DFT results

We ran HSE06 hybrid DFT on KGd(CO3)2 [No. 26] and found that its theoretical least direct gap is 5.61 eV.